Calculated properties

r²SCAN predicts that Sr₄MnN₄ in P-1, triclinic has a per-atom electron population of the occupied Mn(3d) states of 5.1, a mean energy of the filled manganese 3d states measured from the valence band edge of -3.77 eV, a per-atom electron population of the occupied N(2p) states of 4.5 and a mean energy of the filled nitrogen 2p states measured from the valence band edge of -2.90 eV. r2SCAN shifted to the HSE06 gap with spin–orbit coupling predicts that K₂PbCl₂F₂ in I4/mmm, tetragonal has an ordinary refractive index at 589 nm of 1.70 and an index of refraction along c at a wavelength of 589 nm of 1.82.